Calculated properties

With r²SCAN+U, we obtain for SrCuNiF6 in C2 (remark: has imaginary modes) a frequency of the most unstable phonon mode of -22 1/cm, a maximum phonon frequency of 516 1/cm and a frequency of the uppermost LO branch as q → 0 of 516 1/cm. With r2SCAN, we obtain for CuGa2O(SeO3)3 in Pmna (remark: has imaginary modes) a frequency of the most unstable phonon mode of -41 1/cm, a maximum phonon frequency of 885 1/cm and a frequency of the uppermost LO branch as q → 0 of 883 1/cm.